DFT results

Within GGA-PBEsol, hexagonal Mg3Y3PtPd2 in No. 189 is found to have an elastic stiffness constant C33 of 100.1 GPa, an elastic stiffness constant C44 of 30.71 GPa, a ν (Hill average) of 0.366, a polycrystalline longitudinal sound velocity of 4.160 km s⁻¹, a speed of sound (shear waves, polycrystal) of 1.910 km s⁻¹ and an elastic Debye temperature θD of 232.3 K. Within r2SCAN+SOC, hexagonal Hf6AlAs2 in No. 189 (remark: doubtful: it includes the strain energy of another functional's geometry) is found to have an E_form of -0.70 eV/atom. rhombohedral In2Al3P3Sb2 in No. 160 was studied in PET-OMAD-S (machine-learned potential), where its Hill-averaged shear modulus GH equals 26.84 GPa, its isotropic Young's modulus in the Voigt–Reuss–Hill (VRH) scheme equals 70.18 GPa, its elastic stiffness constant C11 equals 96.43 GPa, its elastic stiffness constant C12 equals 43.78 GPa, its elastic stiffness constant C13 equals 36.25 GPa and its elastic stiffness constant C33 equals 122.3 GPa. A neutral sulfur vacancy (V_S) in rhombohedral AuAlS2 in No. 166 (64-atom supercell, elemental reference states) was studied in GGA-PBEsol, where its ΔEf equals 2.10 eV. A neutral hafnium vacancy (V_Hf) (16-fold site) in monoclinic Hf4SiC2 in No. 11 (supercell size: 28 atoms) was studied in HSE06 hybrid DFT, where its D(E) averaged from about 0.4 eV below to about 0.4 eV above EF equals 0.351 states/eV per atom. Within r2SCAN meta-GGA, monoclinic CuAgAu2In2Al2Te8 in No. 5 (remark: doubtful: the gap is so narrow that the bands may be inverted) is found to have a mh* (harmonic average over directions) of 0.130 m_e. Within r2SCAN meta-GGA, a neutral selenium vacancy (V_Se) in triclinic ScSeS in No. 2 (supercell size: 36 atoms) is found to have a maximum host-atom displacement of 1.161 Å. Lanthanum incorporated on the hafnium sublattice (La_Hf) (site 1 of 2) in triclinic Hf4TaSe10 in No. 2 (1/8 substitution) was studied in r2SCAN+SOC (remark: doubtful: it includes the strain energy of another functional's geometry), where its substitutional energy equals -0.39 eV. A neutral Ni-on-Al antisite (next to 9 Al and 3 Ni) in NiCuAl2 in Cm (36-atom cell) was studied in GGA-PBEsol, where its D(E) averaged from about 0.4 eV below to about 0.4 eV above EF equals 0.560 states/eV per atom. Mg3PdAl in Pmmn was studied in LAK, where its D(E) averaged from about 0.4 eV below to about 0.4 eV above EF equals 0.344 states/eV per atom. orthorhombic LaYO3 in No. 31 was studied in MGGAC, where its calculated band gap equals 3.12 eV. orthorhombic Zr6Ru5Pd in No. 71 was studied in GGA-PBEsol, where its D(E) averaged from about 0.4 eV below to about 0.4 eV above EF equals 0.582 states/eV per atom, its Hill-averaged shear modulus GH equals 61.69 GPa, its isotropic Young's modulus in the Voigt–Reuss–Hill (VRH) scheme equals 167.0 GPa, its ν (Hill average) equals 0.353, its polycrystalline longitudinal sound velocity equals 5.378 km s⁻¹ and its speed of sound (shear waves, polycrystal) equals 2.562 km s⁻¹. Within HSE06 hybrid DFT, a tetragonal BaIn2Te4(101) slab in No. 125 (thickness t = 10.9 Å) is found to have a CBM depth below vacuum of 3.87 eV. Hafnium incorporated on the palladium sublattice (Hf_Pd) in B2 PdAl (1/16 substitution) was studied in HSE06 hybrid DFT (remark: doubtful), where its substitutional energy equals 2.74 eV. Within r2SCAN+D3(BJ), monoclinic Hf2PtSe4Te2 in No. 8 is found to have a mh* (harmonic average over directions) of 0.242 m_e. Within HSE06 hybrid DFT, a hexagonal PtPd(11-20) slab in No. 187 (thickness t = 12.2 Å) is found to have a work function of 5.05 eV. Zinc incorporated on the aluminum sublattice (Zn_Al) (site 1 of 2) in monoclinic RbAlS2 in No. 5 (with 25% zinc) was studied in r2SCAN meta-GGA, where its unit-cell edge length a equals 12.44 Å, its lattice constant b equals 7.137 Å, its c equals 5.846 Å, its mean distance between the dopant and its 4 nearest neighbours equals 2.346 Å and its atomic volume change ΔΩ/Ω0 equals -0.260 %. a tetragonal Sc4AsSe4(110) slab in No. 87 (thickness t = 18.0 Å) was studied in PET-OMat-S (machine-learned potential), where its surface energy γ equals 0.78 J/m^2. Within optB88-vdW, the (110) surface of GaInAs2 in Pmc21 (10.7 Å film) is found to have a CBM depth below vacuum of 4.24 eV. Within HSE06 hybrid DFT, a neutral sulfur vacancy (V_S) (site 1 of 2) in rhombohedral In3Se2S2 in No. 160 (supercell size: 28 atoms) is found to have a D(E) averaged from about 0.4 eV below to about 0.4 eV above EF of 0.183 states/eV per atom. Within HSE06 hybrid DFT, a tetragonal Cs2PtF4Cl2(100) slab in No. 139 (thickness t = 10.4 Å) is found to have a CBM depth below vacuum of 4.08 eV. Within optB88-vdW, copper incorporated on the palladium sublattice (Cu_Pd) in orthorhombic Mg5PdZn2 in No. 69 (1/4 substitution) (remark: doubtful: it includes the strain energy of another functional's geometry) is found to have a substitutional energy of 1.53 eV. Sb substituting for N (site 1 of 8) in ScInN2 in R3m (1 in 24) was studied in r2SCAN meta-GGA, where its unit-cell edge length a equals 3.299 Å, its c equals 63.86 Å, its mean distance between the dopant and its 6 nearest neighbours equals 2.602 Å and its atomic volume change ΔΩ/Ω0 equals 4.545 %. Within r2SCAN-L, cubic Mg6BiSbN in No. 216 is found to have a cell volume per atom of 19.6 Å3/atom. Within PBEsol+D3(BJ), barium incorporated on the sodium sublattice (Ba_Na) in rhombohedral NaBiF6 in No. 148 (1/4 substitution) (remark: doubtful: it includes the strain energy of another functional's geometry) is found to have a substitutional energy of -4.69 eV. The (100) surface of Y4InSe3 in I4/mmm (8.7 Å film) was studied in r2SCAN meta-GGA, where its surface energy γ equals 0.65 J/m^2. Within GGA-PBEsol, Sn substituting for Al in HfAlC2 in P4/mmm (1 in 8) is found to have a D(E) averaged from about 0.4 eV below to about 0.4 eV above EF of 0.495 states/eV per atom. ScInMnSe3 in Cmcm was studied in PBEsol+DMFT (remark: not the ground state), where its highest long-lived on-site d-electron moment in the paramagnetic (PM) phase equals 4.104 Bohr magnetons and its maximum short-time (τ = 0) d-shell moment equals 4.185 Bohr magnetons. Within optB86b-vdW, B substituting for Se (site 2 of 2) in ε-InSe in P-6m2 (1 in 16) is found to have a total magnetization of the cell of 0.997 Bohr magnetons and a largest single-site spin moment (m_max) of 0.204 Bohr magnetons. a tetragonal BeAg2SnSe4(100) slab in No. 82 (thickness t = 5.9 Å) was studied in HSE06 hybrid DFT (remark: doubtful: it includes the strain energy of another functional's geometry), where its surface energy γ equals 0.59 J/m^2. Within r2SCAN+rVV10, a rhombohedral Zr3N2(0001) slab in No. 167 (thickness t = 10.4 Å) is found to have a work function of 4.58 eV. Within WC, NbMoCr2N2 in P4mm is found to have a D(E) averaged from about 0.4 eV below to about 0.4 eV above EF of 0.512 states/eV per atom.